Calculated properties

## AlB2-type yttrium disilicide
r2SCAN results
energy required to separate the solid into free neutral atoms: 5.03 eV atom⁻¹